{"formula": "ZnTe", "sg": "F-43m", "case": "P on Te's site next to interstitial H, charge 0, C3v symmetry", "xc": "PBEsol at r2SCAN's lattice", "remark": "the defect has a further local mode, which wasn't calculated", "length of the P–H bond at the defect center in a supercell of 64 lattice sites with single-k-point sampling [Å]": 1.452}